With r2SCAN meta-GGA, we obtain for the (1 0 0) facet of La<sub>2</sub>ZrO<sub>5</sub> (#62) a surface energy of 1.0 J/m2. With r2SCAN meta-GGA, we obtain for the (1 1 0) facet of SrPd<sub>4</sub>Al (#123) a surface energy of 1.1 J/m2. Calculations on the (0 0 1) facet of Li<sub>7</sub>TlAg<sub>32</sub>F<sub>40</sub> (#75) with r2SCAN meta-GGA (remark: may be polar) yield a surface energy of 0.3 J/m2. With r2SCAN meta-GGA, we obtain for the (0 1 0) facet of K<sub>7</sub>LiPb<sub>8</sub>O<sub>12</sub> (#1) (remark: may be polar) a surface energy of 0.5 J/m2. With r2SCAN meta-GGA, we obtain for the (0001) facet of Zr<sub>15</sub>MoO<sub>6</sub>N<sub>18</sub> (#146) a surface energy of 1.2 J/m2. With r2SCAN+U, we obtain for the (112) surface of FeAsO4 (Cmcm) a surface energy of 0.5 J/m2. With r2SCAN meta-GGA, we obtain for the (1 0 -2) facet of Zr<sub>24</sub>IrO<sub>47</sub> (#1) (remark: may be polar) a surface energy of 1.4 J/m2. With r2SCAN meta-GGA, we obtain for the (1 0 1) facet of SrCaAgIO<sub>6</sub> (#7) a surface energy of 0.8 J/m2. With r2SCAN meta-GGA, we obtain for the (01-15) surface of ThNiCu2 (R-3m) (no spin) (remark: perhaps lowered by a distortion) a surface energy of 1.4 J/m2. Calculations on the (4-3-11) facet of Ir<sub>2</sub>Te<sub>3</sub>Se<sub>3</sub> (#148) with r2SCAN+rVV10 yield a surface energy of 0.2 J/m2. Calculations on the (01-12) facet of Sc<sub>3</sub>In(SH)<sub>4</sub>S<sub>4</sub> (#156) with r2SCAN meta-GGA yield a surface energy of 0.3 J/m2. Calculations on the (010) surface of NaAlSe2 (Cc) with r2SCAN meta-GGA yield a surface energy of 0.6 J/m2. With r2SCAN meta-GGA, we obtain for the (0 6 1) facet of CsBa<sub>2</sub>AgHg<sub>2</sub>Te<sub>2</sub>Se<sub>2</sub>F<sub>2</sub> (#8) (remark: perhaps lowered by a distortion) a surface energy of 0.3 J/m2. With r2SCAN+U, we obtain for the (102) surface of BaCaFe2O5 (P4/mmm) a surface energy of 1.3 J/m2. Calculations on the (20-25) facet of Hf<sub>2</sub>W<sub>3</sub>Al (#166) with r2SCAN meta-GGA yield a surface energy of 2.8 J/m2. Calculations on the (110) surface of YPt2Cu7Au3 (Imm2) with r2SCAN meta-GGA yield a surface energy of 1.3 J/m2. Calculations on the (01-12) surface of LuAuS2 (R-3m) with r2SCAN meta-GGA yield a surface energy of 0.5 J/m2. Calculations on the (0001) surface of BiTi6S13Cl (R3) with r2SCAN+rVV10 yield a surface energy of 0.1 J/m2. With r2SCAN meta-GGA, we obtain for the (201) surface of CsCuAu4 (Cmmm) a surface energy of 0.5 J/m2. Calculations on the (10-13) facet of Ni<sub>4</sub>As<sub>3</sub>P<sub>2</sub> (#187) (spin polarisation off) with r2SCAN meta-GGA yield a surface energy of 0.9 J/m2. With r2SCAN meta-GGA, we obtain for the (1 -1 0) facet of K<sub>5</sub>NaLiAl<sub>3</sub>Ge<sub>2</sub>O<sub>12</sub> (#1) (remark: may be polar) a surface energy of 0.9 J/m2. With r2SCAN meta-GGA, we obtain for the (1-10) surface of Ca8Ti7TcO24 (P-1) a surface energy of 1.3 J/m2. Calculations on the (1 0 -1) facet of MnGa<sub>14</sub>SiAs<sub>16</sub> (#8) with r2SCAN meta-GGA (remark: may be polar) yield a surface energy of 0.7 J/m2. Calculations on the (0 0 1) facet of NiPd<sub>4</sub>Pt<sub>8</sub>Al (#38) with r2SCAN meta-GGA yield a surface energy of 1.8 J/m2. With r2SCAN+rVV10, we obtain for the (1 1 0) facet of La<sub>32</sub>NTe<sub>23</sub> (#82) (remark: perhaps lowered by a distortion) a surface energy of 0.9 J/m2. Calculations on the (0 0 1) facet of MgHfN<sub>2</sub> (#141) with r2SCAN meta-GGA yield a surface energy of 1.4 J/m2. Calculations on the (1 2 1) facet of Tl<sub>3</sub>AgI<sub>4</sub> (#59) with r2SCAN+rVV10 yield a surface energy of 0.3 J/m2. With r2SCAN+rVV10, we obtain for the (010) surface of SnCl4 (P21/c) a surface energy of 0.1 J/m2. With r2SCAN meta-GGA, we obtain for the (1 1 1) facet of MnFeSi<sub>2</sub> (#4) a surface energy of 2.0 J/m2. Calculations on the (102) surface of LuCoC2 (Amm2) (no spin) with r2SCAN meta-GGA yield a surface energy of 1.9 J/m2. Calculations on the (20-21) surface of La3MnAlS7 (P63) with r2SCAN meta-GGA (remark: may be polar) yield a surface energy of 0.8 J/m2. Calculations on the (021) surface of ZrPtGa2 (Cmcm) with r2SCAN meta-GGA yield a surface energy of 1.5 J/m2.